Simulation summary

Task: estimate the DFT-HSE06 result for orthorhombic copper cadmium germanium selenide(110) surface (slab thickness = 10.4 Å).
Answer: calculated band gap 1.7 eV
As measured, bulk Cu2CdGeSe4 (wurtz-stannite, Pmn21) has a band gap of 1.2 eV (300 K, direct).

Task: estimate the PBEsol0 result for monoclinic ordered Cd0.2Zn0.8Se0.8Te0.2 (C2).
Answer: calculated band gap 2.1 eV

Q: What does DFT-HSE06 give for rhombohedral Ge4N3P5 (R3)?
A: The calculated band gap is 0.0 eV.

Task: estimate the mBJ result for tetragonal AsBa8H4Sb3 (I4mm).
Answer: calculated band gap 1.2 eV

Q: What does DFT-PBEsol give for tetragonal Nb2Ti3(001) surface (I4/mmm) (slab thickness = 21.8 Å)?
A: The calculated band gap is 0.0 eV.

Task: estimate the HSEsol+SOC result for rhombohedral CsF6Pt(11-20) surface (R-3m) (slab thickness = 12.0 Å).
Answer: calculated band gap 0.0 eV

Q: What does vdW-DF3-opt1 give for tetragonal BCCoZr(100) surface (P4/nmm) (slab thickness = 8.4 Å)?
A: The calculated band gap is 0.0 eV.

Q: What does DFT-HSE06 give for rhombohedral CoNi3Pt(11-20) surface (R3m) (slab thickness = 6.4 Å)?
A: The calculated band gap is 0.0 eV.

Task: estimate the mBEEF result for the (101) surface of Fe5Si (P4/mmm) (10.6 Å film).
Answer: calculated band gap 0.0 eV

Task: estimate the DFT (LDA) result for a slab cut parallel to the (11-20) plane of As2CuY2 (~8 Å thick, indexed on the ordered crystal's axes, outermost Cu replaced by Li).
Answer: calculated band gap 0.0 eV

Q: What does r2SCAN+SOC give for tetragonal GaIr2SiY(100) surface (P4/nmm) (slab thickness = 10.2 Å)?
A: The calculated band gap is 0.0 eV.

Q: What does HISS+SOC give for a freestanding sheet of monoclinic silver tetrachloroaurate (AgAuCl4) (C2/c) (2 layers thick)?
A: The calculated band gap is 3.0 eV.

Task: estimate the DFT-PBEsol result for tetragonal Ag4CuLa5(110) surface (P4/mmm) (slab thickness = 7.8 Å).
Answer: calculated band gap 0.0 eV

Q: What does HISS give for trigonal Pd7Pt2(11-20) surface (P-31m) (slab thickness = 7.1 Å)?
A: The calculated band gap is 0.0 eV.

Q: What does DFT-PBEsol give for a slab cut parallel to the (110) plane of Al5CuRu4 (thickness ≈ 9 Å, indexed as {310} in the underlying cubic cell, Ir substituted for the outermost Ru)?
A: The calculated band gap is 0.0 eV.

Q: What does DFT-r2SCAN give for rutile-type iridium oxide(100) surface (slab thickness = 4.5 Å)?
A: The calculated band gap is 0.0 eV.
As measured, bulk IrO2 (rutile, P42/mnm) has a band gap of 0 eV (metallic, no gap).